First-principles data

At the HISS + transition-state theory with r²SCAN prefactors level, an O vacancy in amorphous In-Ga-Zn oxide (In:Ga:Zn = 3:2:1) (174-atom sample no. 2) (remark: a learned potential made the glass; not checked against measurements; the highest saddle's energy is only estimated; corrected for the glass's own relaxation) shows an activation energy of the defect's diffusivity (charge +2, 100 to 400 °C) of 1.69 eV and a log10 of the diffusivity's Arrhenius prefactor in cm²/s (charge +2, 100 to 400 °C) of 0.3.

According to HSE06 on r²SCAN geometries, a Ga atom (bonded to 4 O at 1.78 to 1.97 Å) in amorphous InGaZnO4 of low density (4.75 g/cm³) (defect-free, quenched sample 1) (remark: such values missed their lab check; a learned potential made the glass) has a quadrupole coupling C_Q of ⁷¹Ga of 28.2 MHz.

At the rev-vdW-DF2 level, the conversion of cyclo[C(CH2CH3)(SiI)CHCHCHCH]* to cyclo[C(CH2CH3)(Si)CHCHCHCH]* + I* over IrSi(011) (Si-terminated, axes chosen so that b < a < c) (remark: the saddle has no imaginary mode on a rigid slab) shows a Si-I distance in the transition state (breaking bond) of 3.08 Å, a net Bader charge on the adsorbate in the transition state of -0.71 e and a zero-point correction to the forward barrier of 0.00 eV.

According to r²SCAN+rVV10//rev-vdW-DF2, the reaction Ti(CH3CH(CH3)O)3* → Ti(CH3CH(CH3)O)2* + CH3CH(CH3)O* on Si-terminated C49-TiSi2(021) (axes a < c < b) (remark: the same calculation in rev-vdW-DF2 missed its lab check) has an activation barrier from the adsorbed reactant of 0.49 eV.

According to r²SCAN+rVV10//rev-vdW-DF2, the reaction AlH(CH3)Cl* → Al(CH3)Cl* + H* on Al/Ir-terminated IrAl(110) (remark: the same calculation in rev-vdW-DF2 missed its lab check; no saddle was found on the path) has an energy of the proposed path's top relative to the gas-phase reactant of -3.21 eV.

According to r²SCAN, an In atom (bonded to 6 O; 3.83 Å from the defect) at an O vacancy (charge +2; the missing O was bonded to 1 In, 1 Ga and 2 Zn; nearest metals Zn at 1.9 Å, Ga at 2.0 Å, In at 2.0 Å, Zn at 2.7 Å and Zn at 3.7 Å) in amorphous mixed oxide of indium, gallium and zinc in the atomic proportions 2:1:1 (remark: not checked against measurements; a learned potential made the glass; includes a lasting rearrangement of the glass; without the cell's charged background, about 0.2 eV higher per unit of positive charge; with the core hole its sign may differ) has an initial-state In 1s binding-energy shift (relative to its element's mean in the defect-free film) of 0.11 eV and an initial-state In 1s binding-energy shift (relative to the same atom without the defect) of -0.08 eV.

At the PBEsol level, N interstitial migration in cubic In2O3 (path: the lowest for long-range travel, charge +3) (remark: not checked against measurements) shows a migration barrier of 0.86 eV.

According to ωB97M-V//ωB97X-D3(BJ), gaseous RhOF⁺ (doublet, cation of: fluorooxorhodium) has an electronic energy of the quartet relative to the doublet of 0.53 eV.

According to a collision-limit estimate on CCSD(T)//PBE0-D3(BJ), the gas-phase reaction TaCl4 → TaCl3 + Cl (remark: not checked against measurements; a ground state's spin is unsure) has a log10 of an upper bound on the high-pressure rate constant in s⁻¹ (200 °C) of -28.8, a log10 of an upper bound on the high-pressure rate constant in s⁻¹ (300 °C) of -21.0 and a log10 of an upper bound on the high-pressure rate constant in s⁻¹ (400 °C) of -15.4.

At the r²SCAN+rVV10 level, a single Mo adatom on two layers of pseudomorphic W on Ta(110) (remark: this method missed its lab check on metal adatoms; the added element's arrangement is assumed) shows an adsorption energy from the free atom (negative if bound) of -5.088 eV.

At the transition-state theory on optB88-vdW//r²SCAN+rVV10 level, the reaction MoCp2H2 → MoH(C5H5)2* + H* (MoCp2H2 = bis(cyclopentadienyl)dihydridomolybdenum) at a full inhibitor layer of acetic acid (bound by AcOH → C2H3O* + O* + ½ H2; 3.9 per nm²), less one molecule per cell, on pristine Mo(110) (1.54 nm² periodic slab, gas held at 10 Pa) (remark: not checked against measurements; a higher saddle may lie on the way; an unconfirmed saddle; the inhibitors move aside, over an unknown barrier; with estimated vibrations) shows a Arrhenius activation energy of the reaction from the adsorbed state (250 °C) of 0.92 eV, a log10 of the rate constant of the reaction from the adsorbed state in s⁻¹ (250 °C) of 4.3, a log10 of the reverse rate constant in s⁻¹ (250 °C) of 7.6 and a log10 of the reaction probability per collision (250 °C) of -0.7.

According to transition-state theory on rev-vdW-DF2//r²SCAN+rVV10, AsH3 adsorbed on a-Si2N2O surface with 1.7 NH2 nm⁻², 3.4 OH nm⁻² and 3.4 NH nm⁻² (1.18 nm² periodic slab, gas held at 10 Pa) (remark: not checked against measurements; one patch of a glass that a learned potential made; the slab has a lower form) has a log10 of the equilibrium fractional coverage by the intact molecule, ignoring reactions (250 °C) of -8.8.

At the HSE06-D3(BJ)//r²SCAN+rVV10 level, the etch reaction ScF3(s) + 2 PMe3(g) → ScF3(PMe3)2(g) of solid ScF3 (Pm-3m) (remark: only r2SCAN+rVV10 has a lab check's verdict) shows an overall reaction energy per atom removed of 1.46 eV.

At the transition-state theory on HSE06-D3(BJ)//r²SCAN+rVV10 level, the reaction Mo(CO)6 → MoC6O6(NH2)* (in which the surface's Si-N bond parts, with what it took from the surface in brackets) at a full inhibitor layer of 1,2,4-triazole (bound by triazole + NH2* → C2H2N3* + NH3; 3.4 per nm²), less one molecule per cell, on amorphous Si3N4 with 4.3 NH2 and 4.3 NH per 100 Å² of surface (1.16 nm² periodic slab, gas held at 10 Pa) (remark: not checked against measurements; its edge-sharing tetrahedra may be unusually reactive; one patch of a glass that a learned potential made; the slab has a lower form; with estimated vibrations) shows a log10 of the net rate per site in s⁻¹, ignoring competing reactions (150 °C) of -17.2, a log10 of the net rate per site in s⁻¹, ignoring competing reactions (250 °C) of -14.0 and a log10 of the net rate per site in s⁻¹, ignoring competing reactions (350 °C) of -11.8.

According to HSE06+rVV10 on r²SCAN+rVV10 geometries, one K atom on free-standing graphene with a N-substituted C monovacancy (3 N atoms replacing the rim atoms) (remark: not checked against measurements; assumes that the spin changes freely) has a barrier to pass through the sheet from where it lands of 8.61 eV.

At the PBEsol level, La-doped layered hexagonal GaN (33.3% of cation sites, layers held flat) (in-plane lattice fixed to that of wurtzite (0001) at +3% biaxial strain, one Ga32La16N48 special quasirandom structure) (remark: not checked against measurements) shows an energy relative to the wurtzite film of 254.1 meV per formula unit.

At the ωB97M-V/SMD//B3LYP-D4 with no outer waters level, aqueous-phase [In(H3SiO4)2(H2O)4]+ (octahedral, singlet, ligand bound by 2 O, protonated at O ×6; ligand, in any protonation state: silicate) shows an intrinsic atomic orbital charge on In of 1.61 e, a mean intrinsic atomic orbital charge per H3SiO4 ligand of -0.59 e, a mean intrinsic atomic orbital charge per water ligand of 0.14 e and an intrinsic atomic orbital charge on the most positive H of 0.441 e.

At the transition-state theory on r²SCAN+rVV10 level, the reaction toluidine → C7H8N* + H* (by C-H scission, on the surface's metal atoms; toluidine = p-toluidine) on TiN(100) (clean surface) (1.16 nm² periodic slab, gas held at 10 Pa) (remark: this method missed its lab check on sticking probabilities) shows a Arrhenius activation energy of the reaction from the adsorbed state (250 °C) of 1.40 eV, a log10 of the prefactor of the reaction from the adsorbed state in s⁻¹ (250 °C) of 13.2, a log10 of the rate constant of the reaction from the adsorbed state in s⁻¹ (250 °C) of -0.3, a log10 of the reverse rate constant in s⁻¹ (250 °C) of 6.7 and a log10 of the reaction probability per collision (250 °C) of -4.9.

According to HSE06-D3(BJ)//r²SCAN+rVV10, the reaction Ru(chd)(CO)3 → RuC9H8O3* (in which its C bonds to the surface's O; Ru(chd)(CO)3 = tricarbonyl(1,3-cyclohexadiene)ruthenium) on hydroxylated monoclinic ZrO2(-111) with 4.5 bridging OH nm⁻² (1.33 nm² supercell) (remark: not checked against measurements) has a reaction energy (from the separated reactants to the adsorbed products) of -0.71 eV.

According to HSE06//r²SCAN+rVV10, the reaction O(surface) + 2 HF(g) → 2 F(surface) + H2O(g) on rearranged form of bare β-Ga2O3(010), after replacing 2.9 O per nm² by 2 F each (1.37 nm² cell) (remark: not checked against measurements; a rebuilt layer, which a real surface needn't reach) has a mean reaction energy (from zero up to this coverage) of -1.95 eV and a mean reaction energy (from 0.7 per nm² up to this coverage) of -1.86 eV.

According to DD-r²SCAN, the point defect Ge_{N} in wurtzite AlN (P6_3mc, hexagonal) (overall spin moment 2 μB when the defect charge is +3, 3 μB when it is +2) (remark: one charge is never the lowest (negative U); one vibration describes it poorly; from an extrapolated curve; such barriers missed their lab check, and real ones can be far lower) has a classical capture barrier from the configuration-coordinate curves (hole capture at charge +2) of 0.06 eV.

At the r²SCAN ΔSCF on r²SCAN+rVV10 geometries level, a Hf atom (in C9H17HfN2; bonded to 2 N and 5 C, and to 3 O of the surface) of the adsorbed product of the step HfCp(NMe2)3 → Hf(C5H5)(NMe2)2* + NMe2* on clean m-HfO2(-111) (surface coverage 0.76 nm⁻²) (remark: its lab check passed, but had no case like this; its calibration, in a metal, may not carry over; the product may have lower forms; less sure for a transition metal in a compound) shows a core-level Hf 4f7/2 binding energy (from the vacuum level of the adsorbate-free surface, calibrated to one measured line) of 21.66 eV.

At the PBEsol level, O-decorated Σ5 (310)[001] symmetric tilt GB in face-centred cubic Rh (solute concentration per unit boundary area: 1.09 nm⁻²) (remark: the same calculation in r2SCAN missed its lab check) shows a segregation energy from its most stable site in bulk Rh (negative if bound) (most stable site) of -1.53 eV.

At the a collision-limit estimate on r²SCAN-D4//PBE0-D3(BJ) with Lindemann falloff level, the gas-phase reaction WF5 → WF4 + F (remark: not checked against measurements) shows a log10 of an upper bound on the rate constant in s⁻¹ (300 °C, in 100 Pa of N2) of -26.7.

According to PBE0-D3(BJ)//ωB97X-D3(BJ), the gas-phase dissociative electron attachment e⁻ + RhCp(C2H4) → Rh(C2H4)⁻ + Cp (remark: not checked against measurements) has a thermochemical threshold energy at 0 K of 2.68 eV.

According to optB88-vdW//rev-vdW-DF2, MoI3/Mo3Si(110) (Si-terminated) (remark: the same calculation in rev-vdW-DF2 missed its lab check on binding energies) has a harmonic free energy of adsorption at 10 Pa (200 °C) of -3.63 eV, a harmonic free energy of adsorption at 10 Pa (300 °C) of -3.34 eV and a harmonic free energy of adsorption at 10 Pa (400 °C) of -3.04 eV.

According to r²SCAN+rVV10, the reaction Si-O + HF → Si-F + H-O of one molecule with one Si-O bond in H-free amorphous silicon oxycarbide with 9 at.% C (Si42C10O64 model) (scission of a representative 1.6 Å bond, with 3 O and 1 C around the attacked silicon and 2 Si subtending 131° at the leaving oxygen) (remark: barely checked against measurements; the glass is a bond-switching model; probably about 0.2 eV too low, to judge by coupled cluster on molecules; the attacked bond doesn't fully break; a higher saddle may lie on the way) has a transition-state energy (relative to the free gas and the empty glass) of 1.06 eV and an activation barrier (from the molecule's lowest state beside the bond) of 1.48 eV.

At the r²SCAN molecular dynamics level, one impact of a neutral 15 eV Ar atom on rearranged form of amorphous SiO2 with F (perpendicular impact on a slab at 0 K, lateral offsets of 0.56 Å from F lying 1.4 Å below the uppermost host atom and 0.92 Å from Si lying 2.3 Å below it, depth negative above that atom) (remark: the total energy wasn't well conserved; one trajectory, not a mean; a learned potential made the glass) shows a gain in potential energy (at 638.1 fs) of 2.79 eV and a gain in potential energy (at 680.1 fs) of 2.39 eV.

At the r²SCAN+rVV10 level, tetragonal (P42/nmc) ZrO2 with Al on 9.38% of the cation sites and V on 9.38% of the cation sites (stress-free, one quasi-random Zr26Al3V3O64 cell) (remark: the tetragonal cell is distorted, and is tetragonal only on average) shows a volume per cation site of 33.13 Å³.

At the ωB97M-V//ωB97X-D3(BJ) level, gaseous AuS (name: gold monosulfide) shows a S 3p share of the extra electron's orbital in the relaxed anion of 90 %, a Au 5d share of the extra electron's orbital in the relaxed anion of 6 % and a root-mean-square radius of the extra electron's orbital in the relaxed anion of 1.6 Å.

At the PBEsol on rescaled r²SCAN geometries level, a freestanding nanowire (growth direction [110], diameter 0.76 nm) of Cu (Fm-3m, cubic) (temperature 300 K, axial current flow, 10 atoms in the 1D unit cell) (remark: not checked against measurements) shows a ballistic conductance (Fermi level shifted by -0.2 eV) of 7.96 G₀, a ballistic conductance (Fermi level shifted by -0.1 eV) of 8.00 G₀, a ballistic conductance (Fermi level shifted by +0.1 eV) of 7.99 G₀ and a ballistic conductance (Fermi level shifted by +0.2 eV) of 7.85 G₀.

According to ωB97X-D3(BJ), the reactant complex of the gas-phase ligand exchange CuI + SiH2Cl2 → CuCl + SiH2ClI (singlet) has an entropy at 298 K and 1 bar relative to the separated reactants of -136.2 J/(mol K) and a total Hirshfeld charge on the first reactant's atoms of -0.15 e.